Simulation summary

With LAK on r2SCAN geometries, we obtain for an O atom (bonded to 1 In and 2 Ga; 3.96 Å from the defect) at an O vacancy holding two H (charge +2; as one H on metal and a hydroxyl; the missing O was bonded to 3 In and 1 Zn; nearest metals In at 1.8 Å, Zn at 2.0 Å, In at 2.4 Å, In at 2.6 Å and Ga at 3.5 Å) in amorphous InGaZnO4 (remark: such values missed their lab check; a learned potential made the glass; includes a lasting rearrangement of the glass) a C_Q(¹⁷O) of 3.54 MHz.